- KPtPaS3 (space group Cmcm): r²SCAN mean energy of the filled protactinium 5f states measured from the valence band edge -1.86 eV, S 3p orbital occupancy per atom 4.5, mean energy of the filled sulfur 3p states measured from the valence band edge -3.84 eV
- C4H4O6Pb (space group P2_12_12_1): r2SCAN+rVV10 electron effective mass for density of states calculations 2.6 m0, CB effective density of states at 300 K 1.1e+20 cm^-3, energy difference between the first and second conduction bands 0.03 eV, hole mass 3.8 m0, valence-band density-of-states effective mass 6.7 m0, effective valence band density of states (300 K) 4.3e+20 cm^-3
- K2FeP2O6 (space group C2/m): r2SCAN+U energy above the convex hull 29 meV per atom, calculated density 3.30 g/cc
- Rb2Ag2NpTe4 (space group C2/m): r2SCAN+rVV10 mean energy of the filled neptunium 5f states measured from the valence band edge -1.22 eV, Te 5s orbital occupancy per atom 1.7, mean energy of the filled tellurium 5s states measured from the valence band edge -10.63 eV, Te 5p orbital occupancy per atom 4.7, mean energy of the filled tellurium 5p states measured from the valence band edge -2.09 eV